Calculated properties

| formula | space group | experimental value | theory | result |
|---|---|---|---|---|
| HBO2 | P1 | - | DFT-r2SCAN | total magnetic moment per atom 0.00 μ_B/atom |
| Mg3S4V | Pm-3m | - | HSE06+D3 | V/N 16.4 Å^3/atom |
| AgIrS2 | R3m | - | DFT-HSE06 | theoretical smallest direct band-gap energy Eg,dir 1.78 eV; theoretical Eg^SOC 1.59 eV; ρ 8.18 g/cm³; energy above the convex hull of competing phases 68 meV atom⁻¹ |
| Ni3O14Y4Zr | R-3m | - | r2SCAN+U | total magnetic moment per atom 0.00 μ_B/atom |
| La4Mg2P3S2 | P-3m1 | - | r2SCAN+rVV10 | formation energy -1.77 eV per atom |
| Mo7N8 | P2/m | - | DFT-r2SCAN | shear modulus of elasticity 202 GPa; E-modulus 497 GPa |
| ordered Sn0.5Ge0.25Si0.25 | P6_3mc | - | DFT-r2SCAN | total magnetic moment per atom 0.00 μ_B/atom |
| ClNa | P6_3/mmc | ClNa (Fm-3m): cohesive energy = 153 kcal/mol; ClNa (rock salt, Fm-3m): density = 2.17 g/cm³ | DFT-r2SCAN | ρ 2.19 g/cm³; cohesion energy 3.26 eV per atom |